Simulation summary

niobium trialuminide (I4/mmm, tetragonal), diffusion of interstitial S, in the fastest direction, nearly isotropic, under 1 bar of S2, as if the solution stayed dilute and no compound formed
functional: PBEsol + harmonic transition-state theory on rescaled r2SCAN geometries and vibrations
remark: not checked against measurements; reaching this path from the most stable site may cost more
log10 permeability in atoms/(m·s) at 100 °C: -33.8
log10 permeability in atoms/(m·s) at 400 °C: -10.9
log10 permeability in atoms/(m·s) at 800 °C: 0.0

Ta (Im-3m), S migration by the interstitial mechanism, under 1 bar of S2, as if the solution stayed dilute and no compound formed
functional: r2SCAN+rVV10 + harmonic transition-state theory on rescaled r2SCAN geometries and vibrations
remark: not checked against measurements; beyond the dilute limit, so only a formal value
log10 permeability in atoms/(m·s) at 100 °C: 16.6
log10 permeability in atoms/(m·s) at 400 °C: 16.9
log10 permeability in atoms/(m·s) at 800 °C: 17.1

Ru2Al3 (I4/mmm, tetragonal), diffusion of interstitial S, in the fastest direction, within the (001) plane, under 1 bar of S2, as if the solution stayed dilute and no compound formed
functional: PBEsol + harmonic transition-state theory on rescaled r2SCAN geometries and vibrations
remark: not checked against measurements
log10 permeability in atoms/(m·s) at 100 °C: -29.5
log10 permeability in atoms/(m·s) at 400 °C: -8.9
log10 permeability in atoms/(m·s) at 800 °C: 0.7

dititanium nitride (P4_2/mnm, tetragonal), diffusion of interstitial Cl, at rest Cl takes a site of N and pushes that atom out, in the fastest direction, along [001], under 1 bar each of HCl and H2, as if the solution stayed dilute and no compound formed
functional: PBEsol + harmonic transition-state theory on rescaled r2SCAN geometries and vibrations
remark: not checked against measurements; the lowest interstitial has a host atom off its site, which may take a high barrier to reach; in the undisturbed crystal it would dissolve less, bind to vacancies more strongly and perhaps move faster; one saddle of the network is mostly a move of host atoms, with an assumed prefactor; reaching this path from the most stable site may cost more
log10 permeability in atoms/(m·s) at 100 °C: -18.6
log10 permeability in atoms/(m·s) at 400 °C: -2.9
log10 permeability in atoms/(m·s) at 800 °C: 4.4